Calculated properties

Within r²SCAN+U, the beryllium cobalt oxide Be5Co3O8 [C2] is found to have a formation energy of -2.28 eV per atom.